Calculated properties

HfSi2 (hafnium disilicide) [#63], Cl on Si's site near Si on Hf's site
functional: PBEsol + defect scattering theory
remark: not checked against measurements
direction-averaged residual resistivity per atomic percent in the dilute limit: 42.3 μΩ cm per at.%

TiSi2 [Fddd], off-center S on Ti's site, with a the shortest axis and c the longest
functional: r²SCAN + defect scattering theory
remark: not checked against measurements; only metastable, as the same atoms are lower as a pair
direction-averaged residual resistivity per atomic percent in the dilute limit: 27.4 μΩ cm per at.%
specific residual resistivity along the a axis (dilute limit): 26.6 μΩ cm per at.%
dilute-limit defect resistivity per at.% for current along c: 28.7 μΩ cm per at.%

Pt2Al3 [#164], O at a vacancy of Pt near Pt on Al's site, replacing one 1a Al atom
functional: PBEsol + defect scattering theory
remark: not checked against measurements
direction-averaged residual resistivity per atomic percent in the dilute limit: 47.2 μΩ cm per at.%

CuAl [#12], F at a vacancy of Cu near Cu on Al's site, replacing one 4i Al atom whose nearest neighbor is Cu at 2.43 Å, cell with β = 125°
functional: PBEsol + defect scattering theory
remark: not checked against measurements; less reliable, as a host atom has left its site
direction-averaged residual resistivity per atomic percent in the dilute limit: 19.1 μΩ cm per at.%

VSi2 (vanadium disilicide) [#180], (B(i) + Vac(V)) complex, in a hole beside the vacant site
functional: PBEsol + defect scattering theory
remark: not checked against measurements; only the initial slope, as a whole at.% may add far less
direction-averaged residual resistivity per atomic percent in the dilute limit: 78.9 μΩ cm per at.%

Zr3Al [Pm-3m], interstitial N next to a vacancy of Zr
functional: LAK + defect scattering theory
remark: not checked against measurements
dilute-limit defect resistivity per at.%: 52.7 μΩ cm per at.%

Pd2Al3 [#164], N at a vacancy of Pd near Pd on Al's site, replacing one 1a Al atom
functional: RPBE + defect scattering theory
remark: not checked against measurements; probably only metastable against splitting into two defects
direction-averaged residual resistivity per atomic percent in the dilute limit: 39.5 μΩ cm per at.%

Rh (rhodium metal) [#225], (C(i) + V(Rh)) complex
functional: PBEsol + defect scattering theory
dilute-limit defect resistivity per at.%: 4.29 μΩ cm per at.%

Ni5Al3 [Cmmm], O at a vacancy of Ni near Ni on Al's site, replacing one 4j Al atom, with the a axis shorter than b
functional: LAK + defect scattering theory
remark: not checked against measurements; probably only metastable against splitting into two defects
direction-averaged residual resistivity per atomic percent in the dilute limit: 43.3 μΩ cm per at.%

Al3Nb (niobium trialuminide) [#139], one added atom of niobium, on the Al sublattice, displacing the host Al, D0_22 type
functional: LAK + defect scattering theory
remark: not checked against measurements; only the initial slope, as a whole at.% may add far less; less reliable, as a host atom has left its site; may not be converged with the cell's size
direction-averaged residual resistivity per atomic percent in the dilute limit: 406 μΩ cm per at.%

RuAl (ruthenium aluminide) [#221], (N(i) + V(Ru)) complex
functional: RPBE + defect scattering theory
remark: not checked against measurements
dilute-limit defect resistivity per at.%: 10.2 μΩ cm per at.%

Ni2Si (dinickel silicide) [#62], (C(i) + V(Ni)) complex, vacancy at the Ni 4c site, NN shell Si at 2.32 Å
functional: RPBE + defect scattering theory
remark: not checked against measurements
direction-averaged residual resistivity per atomic percent in the dilute limit: 24.9 μΩ cm per at.%

Ru2Al3 [#139], (O(i) + V(Al)) complex, empty 2a site of the Al sublattice
functional: LAK + defect scattering theory
remark: not checked against measurements; only metastable, as the same atoms are lower as a pair
direction-averaged residual resistivity per atomic percent in the dilute limit: 55.3 μΩ cm per at.%

LuSi (lutetium monosilicide) [#63], off-center substitutional Cl at the Lu site
functional: LAK + defect scattering theory
remark: not checked against measurements; another form may be the real one
direction-averaged residual resistivity per atomic percent in the dilute limit: 70.8 μΩ cm per at.%

Al3Sc [Pm-3m], added Sc atom, having taken the site of one Al, which it pushed off
functional: PBEsol + defect scattering theory
remark: not checked against measurements; less reliable, as a host atom has left its site
dilute-limit defect resistivity per at.%: 26.9 μΩ cm per at.%

CaSi2 [R-3m], interstitial N next to a vacancy of Ca, in a hole beside the vacant site
functional: PBEsol + defect scattering theory
remark: not checked against measurements; less reliable, as a host atom has left its site; probably only metastable against splitting into two defects
direction-averaged residual resistivity per atomic percent in the dilute limit: 53.0 μΩ cm per at.%

Al (aluminum) [#225], (F(i) + V(Al)) complex
functional: RPBE + defect scattering theory
dilute-limit defect resistivity per at.%: 3.36 μΩ cm per at.%